LAK on r2SCAN geometries gives a Ga atom (neighbours O at 1.80, 1.83, 1.88 and 1.89 Å; nearest metal Ga at 3.07 Å; 4.41 Å from the defect) at an O vacancy with one H 2.3 Å away (charge 0; as H on metal; the missing O was bonded to 3 Ga; the metals nearest to the vacant site are Ga at 1.6 Å, Ga at 1.7 Å, Ga at 1.9 Å, Zn at 3.2 Å and Ga at 3.3 Å) in Ga-Zn-O in the amorphous phase (Ga:Zn at. ratio 5:1) (remark: not checked against measurements; a learned potential made the glass; the isotropic part lacks core polarization; this form is never the stable one in HSE06) an isotropic component of the ⁶⁹Ga hyperfine coupling tensor of 194 MHz, a gallium-69 principal hyperfine value of least magnitude of 186 MHz, an intermediate-magnitude principal value of the ⁶⁹Ga hyperfine tensor of 187 MHz and a largest-magnitude ⁶⁹Ga A-tensor principal component of 211 MHz.
r2SCAN predicts that a Ga atom (neighbours O at 1.83, 1.84, 1.91, 1.92 and 2.32 Å; nearest metal Zn at 3.08 Å; 4.8 Å from the defect) at an O vacancy holding one H (charge 0; as H on metal; the missing O was bonded to 2 Ga and 2 Zn; nearest metals Zn at 1.9 Å, Ga at 2.0 Å, Zn at 2.4 Å, Ga at 2.4 Å and Zn at 3.4 Å) in Ga-Zn-O in the amorphous phase (Ga:Zn at. ratio 2:1) (remark: not checked against measurements; a learned potential made the glass; it may ionize in a larger cell; this method's Ga and In couplings were 30 to 70% too small in two measured radicals; the isotropic part lacks core polarization; this form is never the stable one in HSE06) has an isotropic component of the ⁶⁹Ga hyperfine coupling tensor of 136 MHz, a gallium-69 principal hyperfine value of least magnitude of 132 MHz, an intermediate-magnitude principal value of the ⁶⁹Ga hyperfine tensor of 133 MHz and a largest-magnitude ⁶⁹Ga A-tensor principal component of 142 MHz.
LAK on r2SCAN geometries predicts that a Ga atom (neighbours O at 1.86, 1.91, 1.91 and 1.92 Å; nearest metal Ga at 2.82 Å; 1.78 Å from the defect) at an O vacancy with one H 2.9 Å away (charge 0; as H on metal; the missing O was bonded to 3 Ga; the metals nearest to the vacant site are Ga at 1.4 Å, Ga at 1.8 Å, Ga at 2.6 Å, Ga at 3.4 Å and Ga at 3.5 Å) in Ga2O3 (amorphous) (remark: not checked against measurements; a learned potential made the glass; the isotropic part lacks core polarization; this form is never the stable one in HSE06) has an isotropic component of the ⁶⁹Ga hyperfine coupling tensor of 314 MHz, a gallium-69 principal hyperfine value of least magnitude of 282 MHz, an intermediate-magnitude principal value of the ⁶⁹Ga hyperfine tensor of 287 MHz and a largest-magnitude ⁶⁹Ga A-tensor principal component of 374 MHz.
r2SCAN predicts that a Ga atom (neighbours O at 1.84, 1.85, 1.87 and 1.87 Å; nearest metal Ga at 3.04 Å; 4.63 Å from the defect) at an O vacancy (charge +1; the missing O was bonded to 1 In and 2 Ga; nearest metals In at 2.1 Å, Ga at 2.2 Å, Ga at 2.4 Å, Ga at 2.8 Å and Ga at 2.8 Å) in In-Ga-O in the amorphous phase (In:Ga at. ratio 1:5) (remark: not checked against measurements; a learned potential made the glass; this method's Ga and In couplings were 30 to 70% too small in two measured radicals; the isotropic part lacks core polarization; this form is never the stable one in HSE06) has an isotropic component of the ⁶⁹Ga hyperfine coupling tensor of 106 MHz, a gallium-69 principal hyperfine value of least magnitude of 102 MHz, an intermediate-magnitude principal value of the ⁶⁹Ga hyperfine tensor of 103 MHz and a largest-magnitude ⁶⁹Ga A-tensor principal component of 113 MHz.
HSE06 on r2SCAN geometries predicts that the metal with the most spin at an O vacancy holding one H (charge 0; with one electron trapped on metals) in amorphous In-Ga-Zn oxide (In:Ga:Zn = 1:4:1) (remark: not checked against measurements; a learned potential made the glass; this method's Ga and In couplings were 30 to 70% too small in two measured radicals; the isotropic part lacks core polarization; such forms are almost never the stable ones; some sites may ionize in a larger cell; some sites have a separate and much higher structure than the next lower charge's) has an average ⁶⁹Ga A_iso over 17 sites where that is Ga of 2511 MHz, a lowest isotropic ⁶⁹Ga hyperfine coupling constant among 17 sites where that is Ga of 1143 MHz, an isotropic ⁶⁹Ga hyperfine coupling, highest of 17 sites where that is Ga of 4409 MHz, a 1σ of the isotropic ⁶⁹Ga HFC over 17 sites where that metal is Ga of 914 MHz, an isotropic ⁶⁹Ga hyperfine coupling (mean over the 10 sites where it's bonded to 3 O) of 2471 MHz and an isotropic ⁶⁹Ga hyperfine coupling (mean over the 3 sites where it's bonded to 3 O and 1 H) of 2373 MHz.
r2SCAN gives a Ga atom (neighbours O at 1.84, 1.86 and 1.88 Å; nearest metal Ga at 3.01 Å; 2.94 Å from the defect) with the most spin in its sphere at an O vacancy holding one H (charge 0; as H on metal; the missing O was bonded to 1 In and 2 Ga; nearest metals Ga at 1.8 Å, In at 2.2 Å, Ga at 2.3 Å, Ga at 3.3 Å and Ga at 3.7 Å) in In-Ga-O in the amorphous phase (In:Ga at. ratio 1:2) (remark: not checked against measurements; a learned potential made the glass; this method's Ga and In couplings were 30 to 70% too small in two measured radicals; the isotropic part lacks core polarization; this form is never the stable one in HSE06) an isotropic component of the ⁶⁹Ga hyperfine coupling tensor of 2536 MHz, a gallium-69 principal hyperfine value of least magnitude of 2459 MHz, an intermediate-magnitude principal value of the ⁶⁹Ga hyperfine tensor of 2459 MHz and a largest-magnitude ⁶⁹Ga A-tensor principal component of 2689 MHz.